## Bi₃LaY₂ (Immm)
r2SCAN+rVV10 results
plasma frequency ωp: 1.77 eV
root mean square (RMS) electron velocity on the Fermi surface: 6.07 ×10⁵ m/s
figure of merit ρ0λ: 96.9 ×10⁻¹⁶ Ω m²
lowest plasma frequency ωp: 1.76 eV
maximum Drude plasma frequency: 1.79 eV
resistivity–mean free path product along the best axis: 94.7 ×10⁻¹⁶ Ω m²